| Compound | Symmetry | Theory | Harmonic average of the effective mass of holes over crystal directions [m_e] |
|---|---|---|---|
| Si2N2O | Cmc21 | MS2 | 2.384 |